Simulation summary

Within r2SCAN ΔSCF on r2SCAN+rVV10 geometries, a surface O atom (bonded to H and Al, and to Ti of the adsorbate; 0.7 Å below the adsorbate-free surface's top heavy atom) beside intact adsorbed TiBr4 on amorphous Al2O3 with 7.2 OH per nm² (coverage 0.90 per nm²) (remark: its lab check passed, but had no case like this; one small patch, and a learned potential made the glass; the surface is metastable, as it has a lower form; partly dissociated, with a bond stretched by over 18%; a bond of the surface opens) is found to have an O 1s core ionization energy (relative to the vacuum level of the surface with no adsorbate, calibrated using one experimental peak) of 536.83 eV, an O 1s binding energy shift relative to the substrate peak of 0.80 eV, an O 1s BE shift from the substrate line (initial-state part only) of 0.77 eV and a relaxation contribution to the O 1s chemical shift with respect to the substrate peak of 0.03 eV. Within HSE06 ΔSCF on r2SCAN+rVV10 geometries, an O atom (in C7H12HfNO2; bonded to O and Hf) of the adsorbed product of the step O-Hf(C5H5)(NMe2)2* + H2O2 → O-Hf(C5H5)(NMe2)(OOH)* + HNMe2 (earlier: HfCp(NMe2)3 binds at O-H and loses NMe2 as HNMe2) on hydroxylated α-cristobalite SiO2(101) (single silanols, 4.9 OH/nm²) (coverage 0.61 × 10¹⁴ cm⁻²) (remark: its lab check passed, but had no case like this; the product may have lower forms; less sure, as electrons probably drifted into a level that the hole pulls down) is found to have an O 1s core ionization energy (relative to the vacuum level of the surface with no adsorbate, calibrated using one experimental peak) of 538.05 eV and an O 1s binding energy shift relative to the substrate peak of 0.09 eV. Within HSE06 ΔSCF on r2SCAN+rVV10 geometries, a surface O atom (bonded to 2 Hf, and to Hf of the adsorbate; 0.6 Å below the adsorbate-free surface's top heavy atom) beside the adsorbed product of the step O-HfBr3* + H2O → O-HfBr2(OH)* + HBr (earlier: HfBr4 binds at O-H and loses Br as HBr) on hydroxylated monoclinic HfO2(-111), with 2.3 terminal OH and 2.3 bridging OH per nm² (coverage 0.76 per nm²) (remark: its lab check passed, but had no case like this; the product may have lower forms) is found to have an O 1s core ionization energy (relative to the vacuum level of the surface with no adsorbate, calibrated using one experimental peak) of 535.32 eV and an O 1s binding energy shift relative to the substrate peak of 0.12 eV.